Simulation summary

Within DFT-r2SCAN, a Pd(Ni) center in PtNiCu₂ [I4/mmm, No. 139] (1 out of 8) is found to have a substitution energy of -0.26 eV. Mo2W2Cr9 [R3m] was studied in DFT-r2SCAN, where its formation energy equals 0.30 eV/atom. Within HISS, a (100) slab of In₄AlPSb₄ [Imm2, No. 44] (4.4 Å thick) is found to have a computed band gap of 1.99 eV. A (100) slab of MnBiS₂Br [C2/m, No. 12] (18.7 Å thick) was studied in DFT-HSE06 (remark: not the ground state), where its surface energy equals 0.33 J/m2. Within HSEsol, an Au(Ir) center in Y₄RuIr [C2/c, No. 15] (1 out of 4) is found to have a density of states within about 0.4 eV of the Fermi level of 0.668 states/eV per atom. Sr₃PbCu₂O₄F₄ [Amm2, No. 38] was studied in DFT-r2SCAN, where its mean distance from Pb to its 8 nearest neighbours equals 2.594 Å. Within HISS, the (110) surface of HfSeTe [F-43m] (11.0 Å film) is found to have a computed band gap of 0.80 eV. Within DFT-r2SCAN, Ge substituting for Au in L10 AuCu [P4/mmm] (6.25% Ge) is found to have a lattice constant a of 2.890 Å, a lattice constant c of 3.469 Å, a mean distance from the doped site to its 12 nearest neighbours of 2.716 Å and a change in volume per atom of -0.271 %. Within DFT-PBEsol, a (010) slab of Hg₂Zn₃Se₄Te [R3m, No. 160] (6.3 Å thick) is found to have a surface energy of 0.29 J/m2. A (001) slab of Y₂Ge₃ [Immm, No. 71] (12.5 Å thick) was studied in BEEF-vdW, where its work function equals 2.55 eV. A (11-20) slab of BaTiH₄ [R-3m, No. 166] (8.6 Å thick) was studied in DFT-r2SCAN, where its density of states within about 0.2 eV of the Fermi level equals 0.337 states/eV per atom. A (11-20) slab of KIrS₂ [R-3m, No. 166] (5.6 Å thick) was studied in DFT-r2SCAN, where its computed band gap equals 0.00 eV.